Simulation summary

formula & space group & method & energy of formation [eV per atom] \\
\hline
Nb4Rh17Te4 & Cm & DFT-r2SCAN & -0.52 \\
HfBa$_{2}$O$_{4}$ & I4/mmm & r²SCAN+U & -3.51 \\
Zn$_{4}$K$_{8}$Ge$_{4}$O$_{15}$ & P2$_{1}$ & DFT-r2SCAN & -1.82 \\
Fe$_{3}$Ta$_{2}$Si & P6$_{3}$/mmc & DFT-r2SCAN & -0.37 \\
ZnSrSi & P6$_{3}$/mmc & DFT-r2SCAN & -0.52 \\
MnCuS$_{2}$ & Pna2$_{1}$ & DFT-r2SCAN & -0.68 \\
Nb$_{5}$Se$_{8}$ & P6$_{3}$/mmc & r²SCAN+rVV10 & -1.05 \\
In$_{2}$PbSrGe$_{8}$N$_{14}$ & P$\bar{4}$ & DFT-r2SCAN & -0.17 \\
HfZr3C4 & Pm-3m & DFT-r2SCAN & -1.02 \\
Rb$_{2}$Mg$_{2}$S$_{3}$O$_{12}$ & P2$_{1}$3 & DFT-r2SCAN & -2.13 \\
La4ScN5 & C2/m & DFT-r2SCAN & -1.54 \\
VTi$_{2}$HfO$_{6}$ & R3 & DFT-r2SCAN & -3.12 \\